DFT results

When Hf3SiO8 in Cmmm (Pmmn order) is calculated with SevenNet-0 (machine-learned potential), the ΔE<sub>f</sub> is -3.2 eV per atom.
We ran DFT (r2SCAN) on GaIn<sub>10</sub>Sn in C2, no. 5 (remark: doubtful: it includes the strain energy of another functional's geometry) and found that its ΔE<sub>f</sub> is 0.1 eV per atom.
When ScAlO3 in Cm is calculated with DFT (r2SCAN) (remark: doubtful: it includes the strain energy of another functional's geometry), the ΔE<sub>f</sub> is -3.5 eV per atom.
We ran PBE+D3(BJ) on PtSe<sub>4</sub>Sn in C2/m, no. 12 and found that its ΔE<sub>f</sub> is -0.4 eV per atom.
When GeHf<sub>4</sub>O<sub>16</sub>SiW<sub>2</sub> in P-4m2, no. 115 is calculated with DFT (PBEsol), the ΔE<sub>f</sub> is -2.6 eV per atom.
We ran DFT-LDA on In4PAs3 in P3m1 (remark: doubtful: it includes the strain energy of another functional's geometry) and found that its ΔE<sub>f</sub> is -0.2 eV per atom.
When Cd2Sb2Te5 in P-3m1 is calculated with PBE+D3(BJ), the ΔE<sub>f</sub> is -0.2 eV per atom.
We ran DFT (PBEsol) on Cl<sub>12</sub>GaK<sub>4</sub>Ta in R-3m, no. 166 and found that its ΔE<sub>f</sub> is -1.7 eV per atom.